Simulation summary

Q: What does DFT-r2SCAN give for Ru [Fm-3m] (under a constant hydrostatic tension of 2 GPa, in shear on (111) along [11-2], other stresses relaxed, stress and strain counted from the hydrostatic state)?
A: The lowest phonon frequency (over a small supercell's wavevectors without the translations, negative if imaginary, at 7% shear strain) is 2.20 THz.

Q: What does DFT-r2SCAN give for TiAl [P4/mmm] (L10 structure, in biaxial tension in (110), equal strains in the plane, free along its normal) (remark: past the first instability in r2SCAN)?
A: The lowest phonon frequency (over a small supercell's wavevectors without the translations, negative if imaginary, at 6% biaxial strain) is -1.35 THz, the lowest phonon frequency (over a small supercell's wavevectors without the translations, negative if imaginary, at 8% biaxial strain) is -2.00 THz, the lowest phonon frequency (over a small supercell's wavevectors without the translations, negative if imaginary, at 12% biaxial strain) is -3.07 THz and the lowest phonon frequency (over a small supercell's wavevectors without the translations, negative if imaginary, at 18% biaxial strain) is -4.09 THz.

Task: estimate the DFT-r2SCAN result for TiSi2 [Fddd] (C54 structure, axes b < a < c, in hydrostatic tension) (remark: past the first instability in r2SCAN).
Answer: lowest phonon frequency (over a small supercell's wavevectors without the translations, negative if imaginary, at 9% mean linear strain) 1.43 THz

Task: estimate the DFT-r2SCAN result for Rh [Fm-3m] (in tension along [221], other stresses relaxed).
Answer: lowest phonon frequency (over a small supercell's wavevectors without the translations, negative if imaginary, at 5% tensile strain) 2.61 THz and lowest phonon frequency (over a small supercell's wavevectors without the translations, negative if imaginary, at 7.5% tensile strain) 1.05 THz

Q: What does DFT-r2SCAN give for Al3Sc [Pm-3m] (L12 structure, under a constant hydrostatic tension of 2 GPa, in tension along [111], other stresses relaxed, stress and strain counted from the hydrostatic state)?
A: The lowest phonon frequency (over a small supercell's wavevectors without the translations, negative if imaginary, at 15% tensile strain) is 0.96 THz.

Task: estimate the DFT-r2SCAN result for SiC [P6_3mc] (wurtzite structure, in shear on (10-10) along [-12-10], other stresses relaxed).
Answer: lowest phonon frequency (over a small supercell's wavevectors without the translations, negative if imaginary, at 24.5% shear strain) 5.58 THz

Q: What does DFT-r2SCAN give for BaF2 [Fm-3m] (fluorite-type structure, in shear on (001) along [110], other stresses relaxed)?
A: The lowest phonon frequency (over a small supercell's wavevectors without the translations, negative if imaginary, at 14% shear strain) is 1.81 THz and the lowest phonon frequency (over a small supercell's wavevectors without the translations, negative if imaginary, at 21% shear strain) is 1.04 THz.

Task: estimate the DFT-r2SCAN result for CrSi2 [P6222] (C40 structure, in tension along [10-10], other stresses relaxed).
Answer: lowest phonon frequency (over a small supercell's wavevectors without the translations, negative if imaginary, at 12.5% tensile strain) 3.16 THz

Task: estimate the DFT-r2SCAN result for InN [P6_3mc] (wurtzite structure, in shear on (0001) along [2-1-10], other stresses relaxed).
Answer: lowest phonon frequency (over a small supercell's wavevectors without the translations, negative if imaginary, at 24.5% shear strain) 1.37 THz

Q: What does DFT-r2SCAN give for Ti2AlC [P63/mmc] (MAX-phase structure, in shear on (10-10) along [-12-10], other stresses relaxed)?
A: The lowest phonon frequency (over a small supercell's wavevectors without the translations, negative if imaginary, at 17.5% shear strain) is 2.52 THz.

Task: estimate the DFT-r2SCAN result for NiSi2 [Fm-3m] (fluorite-type structure, in tension along [110], other stresses relaxed).
Answer: lowest phonon frequency (over a small supercell's wavevectors without the translations, negative if imaginary, at 12.5% tensile strain) 2.80 THz and lowest phonon frequency (over a small supercell's wavevectors without the translations, negative if imaginary, at 15% tensile strain) 2.16 THz